Computed values

A Zn atom (bonded to 4 O; 3.41 Å from the defect) at interstitial H (charge -1; as H on metal; nearest metals In at 1.8 Å, In at 1.9 Å, Zn at 2.9 Å, Zn at 3.0 Å and Zn at 3.2 Å) in In-Zn-O in the amorphous phase (In:Zn at. ratio 1:1) was studied in DFT-r2SCAN (remark: not checked against measurements; a learned potential made the glass; usually not the lowest form at this charge; without the cell's charged background, about 0.2 eV higher per unit of positive charge; with the core hole its sign may differ), where its initial-state contribution to the Zn 1s binding energy shift from the average over Zn atoms in the defect-free film equals 0.14 eV and its Zn 1s BE shift (initial state only, same atom, defective minus pristine) equals 0.02 eV. Within HSE06 on r2SCAN geometries, an O atom (bonded to 3 In and 1 Ga; 3.03 Å from the defect) at an O vacancy holding two H (charge 0; as two H on metals; the missing O was bonded to 4 In; nearest metals In at 2.2 Å, In at 2.2 Å, In at 2.2 Å, In at 2.4 Å and In at 3.7 Å) in In-Ga-O in the amorphous phase (In:Ga at. ratio 3:1) (remark: such values missed their lab check; a learned potential made the glass) is found to have a nuclear quadrupole coupling constant C_Q of ¹⁷O of -3.33 MHz. Within DFT-r2SCAN, a Ga atom (with a share of the trapped electrons; neighbours O at 1.92, 1.92 and 1.97 Å; nearest metal Ga at 2.50 Å; 1.87 Å from the defect) at an O vacancy (charge 0; the missing O was bonded to 4 Ga; nearest metals Ga at 1.9 Å, Ga at 1.9 Å, Ga at 2.4 Å, Ga at 2.8 Å and Ga at 3.1 Å) in In-Ga-O in the amorphous phase (In:Ga at. ratio 1:5) (remark: such values missed their lab check; a learned potential made the glass; includes a lasting rearrangement of the glass) is found to have a ⁷¹Ga quadrupole coupling constant (C_Q) of -26.8 MHz and an EFG asymmetry parameter η of 0.79. near-interfacial V_O in model 2 of an amorphous HfO2/SiO2 bilayer, both layers amorphous (1.0 Å into the a-HfO2 from interface 1) was studied in TASK (remark: one site in one model; a lower structure may be missing; the same calculation in HSE06 missed its lab check), where its (+2/+1) charge transition level above the a-HfO2 VBM equals 3.40 eV. Within harmonic transition-state theory on r2SCAN+rVV10//rev-vdW-DF2, the reaction Ni(tmeda)Cl2* → Ni(tmeda)Cl* + Cl* on Ni/Si-terminated NiSi(111) precovered with 3.9 I per nm² (1.54 nm² cell, tmeda: tetramethylethylenediamine) (remark: the same calculation in rev-vdW-DF2 missed its lab check on clean surfaces' barriers; may be too fast, as any rise to the separated fragments isn't counted; may be bound too weakly, as this method favours another spin) is found to have a log10 of the forward rate constant in s⁻¹ at 200 °C of 9.5, a log10 of the forward rate constant in s⁻¹ at 300 °C of 10.0 and a log10 of the forward rate constant in s⁻¹ at 400 °C of 10.4. Within HSE06 ΔSCF on r2SCAN+rVV10 geometries, a Hf atom (in C9H24HfN3; bonded to 3 N, and to 2 O of the surface) of the adsorbed product of the step O-H* + Hf(NEtMe)4 → O-Hf(NEtMe)3* + HNEtMe on (0001)-oriented hexagonal La2O3 with a hydroxylated surface carrying 10.0 OH sites per nm² (coverage 0.83 × 10¹⁴ cm⁻²) (remark: its lab check passed, but had no case like this; one of several forms of this termination; the surface is metastable, as it has a lower form; its calibration, in a metal, may not carry over; the product may have lower forms; a little less sure, as it converged slowly; less sure for a transition metal in a compound) is found to have a BE(Hf 4f7/2) relative to E_vac of the surface prior to adsorption (single-line experimental calibration) of 18.80 eV. Rh interstitial in a-GeO2 (in charge state 0, mean value across supercells) was studied in DD-PBE0 on r2SCAN geometries (remark: not checked against measurements; a learned potential made the glass), where its Em for migration 10 Å away from the lowest-energy site equals 1.85 eV. Within RPBE, diffusion of the pair of substitutional Mo and a vacancy on Al sites along the Σ3 (112)[1-10] symmetric tilt grain boundary in CsCl-type IrAl (remark: not checked against measurements; not relaxed in its magnetic state) is found to have a segregation energy relative to the same defect in bulk IrAl (negative = favourable) of -0.62 eV.